Crystal; Symmetry; System; Functional; Remark; Result
the reaction Al(CH3)* → Al* + CH3* on Al-terminated Al3Ti(110); -; -; rev-vdW-DF2; -; "Al-C distance in the transition state (breaking bond) 2.65 Å; magnitude of the transition state's imaginary frequency (rigid slab) 110 cm-1; net Bader charge on the adsorbate in the transition state -0.71 e; zero-point correction to the forward barrier -0.03 eV"
gaseous Ir(thd)(CO); -; name: carbonyl(2,2,6,6-tetramethyl-3,5-heptanedionato)iridium; binary-encounter-Bethe (BEB) theory on Hartree-Fock orbitals with an ωB97M-V threshold; "not checked against measurements; Hartree-Fock's electronic state may differ from DFT's"; "electron-impact ionization rate coefficient (Maxwellian electrons, kT = 2 eV) 1.1e-15 m³/s; electron-impact ionization rate coefficient (Maxwellian electrons, kT = 3 eV) 7.5e-15 m³/s; electron-impact ionization rate coefficient (Maxwellian electrons, kT = 5 eV) 4.5e-14 m³/s; electron-impact ionization rate coefficient (Maxwellian electrons, kT = 10 eV) 2.4e-13 m³/s"
amorphous InGaZnO4 of low density (4.75 g/cm³); -; O atom (bonded to 1 Ga and 2 Zn at 1.83 to 1.93 Å), defect-free, quenched sample 5; HSE06 on r²SCAN geometries; "such values missed their lab check; a learned potential made the glass"; quadrupole coupling C_Q of ¹⁷O 4.75 MHz
gas-phase reaction Ba(dmap)2 → Ba(dmap) + dmap; -; dmap: 1-dimethylamino-2-propoxo; ωB97M(2)//PBE0-D3(BJ); not checked against measurements; bond dissociation enthalpy at 298 K 431.5 kJ/mol
splitting of surface-bound Mo(NH3)I into surface-bound Mo(NH3) and one iodine adatom on the (001) face of beta-Mo2N terminated by molybdenum and nitrogen; -; -; optB88-vdW//rev-vdW-DF2; "the same calculation in rev-vdW-DF2 missed its lab check; the top lies below the separated reactants or products"; activation barrier from the adsorbed reactant -0.01 eV
regular C-C bond with added F near the interface of SiO2 on the polar faces of 4H-SiC (model 4); -; 1.1 Å into the 4H-SiC from its (0001) silicon-face interface with SiO2 (interface 1); r²SCAN; "one site in one model; the passivant doesn't stay bonded at the defect; not checked against measurements"; "passivation reaction energy (negative if exothermic) exchanging atoms with F2 molecules (Fermi level at mid-gap of 4H-SiC) -2.19 eV; passivation reaction energy (negative if exothermic) from HF, releasing 1/2 H2 (Fermi level at mid-gap of 4H-SiC) 0.63 eV"
gas-phase reaction Ir(allyl)(chd) + NH3 → Ir(NH2)(chd) + propene; -; chd: 1,3-cyclohexadiene; ωB97M(2)//PBE0-D3(BJ); "not checked against measurements; the barrier from the reactants' complex may be much higher"; activation enthalpy at 298 K (one step, from separated reactants) 70.9 kJ/mol
HCl-mediated Sc–O bond scission in the Sc2O3 model cluster Sc(OH)F(H2O)-OSc(OH)2(H2O) in water; -; pathway with the new ligand coordinating to the metal first, 3 additional explicit waters, preformed etchant complex at 1 mol/L; ωB97M-V/C-PCM//B3LYP-D4; "this method missed its lab check; the change with temperature is unreliable; the metal has fewer neighbors than in many solids, so may react far more easily than its film; the metal may hold too few waters; ωB97M-V's barriers on metals are below measured ones; forms with a further bridge, which can be much lower, were left out"; log10 of the Eyring rate per bond in s⁻¹ (80 °C, 1 mol/L of preassociated etchant) 2.6
OH-terminated amorphous TiO2 (4.1 OH nm⁻²); -; "reaction C2H3O2* + H2O → AcOH + OH* at a full inhibitor layer of acetic acid (bound by AcOH + OH* → C2H3O2* + H2O; 4.1 per nm²), surface cell area 1.46 nm²"; r²SCAN+rVV10; "this method missed its lab check on layers' densities and losses; includes a rearrangement of the surface; one patch of a glass that a learned potential made"; activation barrier (from the adsorbed state) 0.00 eV
diamond-cubic Ge; Fd-3m; C on Ge's site next to Sb on Ge's site, at the measured lattice, charge +1, atom: C with 3 Ge at 2.10 Å and 1 Sb at 2.27 Å, part of the defect; r²SCAN; -; Bader charge of C (ground state) -1.15 e
H_i point defect near the interface of a-HfO2 on a-In3GaZn2O8; -; depth of 7.0 Å in amorphous In3GaZn2O8 from interface 2, 1 O neighbor(s) in charge state +1, 2 In neighbor(s) in charge state -1; HSE; "one site in one model; shallow levels aren't counted"; stable charge across the gap of amorphous In3GaZn2O8 1 e
gas-phase dissociative electron attachment e⁻ + ZrCl3(StBu) → ZrCl2(StBu)⁻ (rearranged) + Cl; -; -; ωB97M-V//ωB97X-D3(BJ); "not checked against measurements; a ground state's spin is unsure"; thermochemical threshold energy at 0 K 3.57 eV